RhScSn<sub>4</sub> (#140); r²SCAN; interband ε2 (3 eV): 17; interband ε2 (5 eV): 8.2
NpO<sub>4</sub>Pu (#166); r²SCAN shifted to the HSE06 gap; theoretical onset above band gap: 0.57 eV; onset of direct absorption at 10 per μm: 2.93 eV; direct absorption at 589 nm: 0.00 per μm; efficiency of an ideal solar cell 0.5 μm thick by direct absorption: 4.6 %
RbCuCdF6 (Imma); HSE; theoretical least direct gap: 3.43 eV
Ce<sub>5</sub>Cl<sub>18</sub>Na<sub>3</sub> (#174); r²SCAN+U; electrons per atom (filled shells, Ce 5d): 1.5; electrons per atom (filled shells, Ce 4f): 1.2; band centre from the valence band top (filled shells, Ce 4f): -0.27 eV; electrons per atom (filled shells, Cl 3p): 5.4; band centre from the valence band top (filled shells, Cl 3p): -2.85 eV
La5NiTe2 (Pbam); r²SCAN+rVV10; states at the Fermi level: 0.96 per eV per atom
Sc2AlN (P63/mmc); r²SCAN; colour CIELAB (L*): 72; colour CIELAB (a*): -4; colour CIELAB (b*): -3; colour CIELAB (C*): 5
KLiPaS<sub>3</sub> (#11); r²SCAN+rVV10; energy of formation: -1.7 eV per atom
PtCu14Zn (Amm2); r²SCAN; field gradient Vzz (Zn): -4.99 ×10²¹ V/m²; field gradient's asymmetry (Zn): 0.05; quadrupole coupling size (Zn): 14.7 MHz; highest NQR line (Zn): 4.41 MHz